First-principles data

Q: What does HSE06 hybrid DFT give for the (10-10) surface of NaTl2CrCl6 (P-3m1) (6.0 Å film)?
A: The calculated band-gap energy is 3.89 eV.

Q: What does HSE06 hybrid DFT give for the (101) surface of Hf2PdCu2 (P4/mbm) (12.3 Å film)?
A: The calculated band-gap energy is 0.00 eV.

Task: estimate the HSEsol result for the (10-10) face of Cd3SSe2 (P6_3mc) (d_slab = 7.3 Å).
Answer: calculated band-gap energy 2.16 eV

Task: estimate the HSEsol result for the (0001) face of Bi2Se3 (R-3c) (d_slab = 13.0 Å).
Answer: calculated band-gap energy 1.34 eV
Experimentally, bulk Bi2Se3 (phase not stated) has a band gap of 0.3 eV (bulk, approximate).

Task: estimate the HSE06 hybrid DFT result for a thin film exposing the (11-20) face of SrCu3 (about 10 Å thick, with silver in place of the outermost copper).
Answer: calculated band-gap energy 0.00 eV

Task: estimate the r2SCAN+D3(BJ) result for the (110) face of AuO (P2_1/c) (d_slab = 14.0 Å).
Answer: calculated band-gap energy 0.00 eV

Q: What does HSE03 give for ZrCd3 (Pm-3m)?
A: The calculated band-gap energy is 0.00 eV.

Task: estimate the DFT (PBEsol) result for the (11-20) face of AuAg2In (P-3m1) (d_slab = 9.1 Å).
Answer: calculated band-gap energy 0.00 eV